When Rh on Li's site in ferroelectric LiTaO3 (space group R3c) is calculated with r²SCAN (remark: the spin is unsure), the on-site magnetic moment of Rh in the +5 charge state, integrated over the PAW sphere is 1.30 μB, the on-site magnetic moment of Rh in the +4 charge state, integrated over the PAW sphere is 1.07 μB, the on-site magnetic moment of Rh in the +3 charge state, integrated over the PAW sphere is 0.66 μB and the on-site magnetic moment of Rh in the 0 charge state, integrated over the PAW sphere is 1.67 μB.